tetragonal Al7GaOs5 (space group #107)
functional: r2SCAN meta-GGA
computed bandgap energy: 0.00 eV